compound, symmetry, system, theory, remark, ionisation energy [eV]
(11-20)-oriented In5NP3As surface, "R3m, #160", 4.1 Å thick film, WC, -, 5.29
CaS2O6, -, "Sc substituting for Ca in a sheet, 1 in 4", HISS, -, 4.58
(010)-oriented GaAl4P4As surface, "Cm, #8", 3.9 Å thick film, r2SCAN+D4, -, 6.12
(11-20)-oriented Ba2PI surface, "R-3m, #166", 9.4 Å thick film, DFT-HSE06, -, 3.40
(110)-oriented Sr2CaIn2As4 surface, "C2/m, #12", 8.1 Å thick film, DFT-HSE06, -, 4.43
(110)-oriented HfTiTe4 surface, "Imma, #74", 5.5 Å thick film, WC, -, 5.01
(100)-oriented HgGeSe surface, "P21/m, #11", 7.9 Å thick film, SCAN+rVV10, -, 4.80
(11-20)-oriented KIrS2 surface, "R3m, #160", 16.6 Å thick film, DFT-PBEsol, -, 3.41
(10-10)-oriented Rb2LiCrI6 surface, "P-3m1, #164", 6.8 Å thick film, r2SCAN+SOC, -, 5.40
(010)-oriented Mg6SSe5 surface, "C2/m, #12", 17.2 Å thick film, SCAN, -, 5.18
(010)-oriented Y2CrMnO6 surface, "P21/c, #14", 5.6 Å thick film, DFT-PBEsol, not the ground state, 4.08
(100)-oriented Zn2TaN3 surface, "Cmc21, #36", 14.6 Å thick film, DFT-HSE06, -, 6.18
In2SiS2Se, "P-1, #2", "2D slab, thickness of 2 layers", DFT-HSE06, -, 4.92
RbUAuTe3, Cmcm, "(110) surface, 12.5 Å film", DFT-PBEsol, -, 4.18
NbO2, P21/c, "(001) surface, 10.1 Å film", DFT-HSE06, doubtful: this k-mesh is coarse for a metal, 5.22
CsRb4I5, Immm, "(100) surface, 7.8 Å film", DFT-r2SCAN, -, 5.28